First-principles data

r2SCAN+D3(BJ) run on Li₂IrBr₆ (No. 148) finished: electronic DOS in a window of about ±0.4 eV centered on the Fermi energy = 0.651 states/eV per atom
HISS run on VMo₆ (No. 166), (0001) slab, 12.6 Å thin film finished: calculated bandgap = 0.00 eV
HSE06 run on MnGeSe₄ (No. 10) finished: electronic DOS in a window of about ±0.2 eV centered on the Fermi energy = 0.147 states/eV per atom, spin polarization near E_F = 59.87 %, largest local magnetic moment (spin contribution) = 3.613 Bohr magnetons
SevenNet-l3i5 (machine-learned potential) run on ScInGaAlAs₄ (No. 6) finished: highest Γ-point phonon frequency of the simulation cell = 310.0 1/cm, alloy formation enthalpy from the Amm2 parent compounds In₂GaAlAs₄ and Sc₂GaAlAs₄ = -16.71 meV per atom
BEEF-vdW run on Ir₂NiO₆ (No. 136), (001) slab, 13.9 Å thin film finished: magnetic moment = 0.29 μ_B/atom
r²SCAN run on LaPtBN (No. 129), substitutional Y impurity at the La site (Y_{La}), on 1 of 8 sublattice sites finished: substitutional energy = -0.05 eV
r²SCAN run on AgInTiS₃ (No. 63), (010) slab, 22.7 Å thin film finished: EA = 4.37 eV
GGA-PBEsol run on BaSr₅O₆ (No. 12), (010) slab, 11.0 Å thin film finished: EA = 1.35 eV